DFT results

r2SCAN+U gives MnO (space group Pca21) a modulus of rigidity (G) of 23 GPa and a Young's modulus E of 65 GPa. When MnO (cubic, Fm-3m) is measured, the Young's modulus is 173 GPa (293 K, polycrystal average from single-crystal data). When MnO (rock salt, Fm-3m) is measured, the shear modulus is 68.9 GPa (single crystal, 303 K, Hill average from single-crystal constants, resonance).
r²SCAN gives orthorhombic Fe3NS2 (space group Imm2, no. 44) a modulus of rigidity (G) of 31 GPa and a Young's modulus E of 83 GPa.
r²SCAN gives trigonal O6Os2Pb (space group P-31m, no. 162) a modulus of rigidity (G) of 43 GPa and a Young's modulus E of 113 GPa.
r²SCAN gives tetragonal CaGeMn (space group P4/nmm, no. 129) a modulus of rigidity (G) of 44 GPa and a Young's modulus E of 105 GPa.
r²SCAN gives monoclinic CCoLa (space group P21/c, no. 14) a modulus of rigidity (G) of 44 GPa and a Young's modulus E of 118 GPa.
r2SCAN+rVV10 predicts that trigonal MgSb4Te4 (space group P-3m1, no. 164) has a modulus of rigidity (G) of 20 GPa and a Young's modulus E of 51 GPa.
r²SCAN gives MgFeIr2 (space group Fm-3m) a modulus of rigidity (G) of 109 GPa and a Young's modulus E of 278 GPa.
r²SCAN gives Ti11Co2NiC11 (space group P4/mmm) a modulus of rigidity (G) of 163 GPa and a Young's modulus E of 399 GPa.
r2SCAN+rVV10 predicts that monoclinic phosphorus dioxide fluoride (PO2F) (space group P21, no. 4) has a modulus of rigidity (G) of 19 GPa and a Young's modulus E of 45 GPa.
r2SCAN+rVV10 predicts that orthorhombic AlCdSbSe (space group Pmn21, no. 31) has a modulus of rigidity (G) of 22 GPa and a Young's modulus E of 59 GPa.
r2SCAN+rVV10 gives calcium acetylide-II (space group C2/c, no. 15) a modulus of rigidity (G) of 20 GPa and a Young's modulus E of 54 GPa.
r2SCAN+rVV10 predicts that VO(PO4) (space group P4/n) has a modulus of rigidity (G) of 49 GPa and a Young's modulus E of 111 GPa.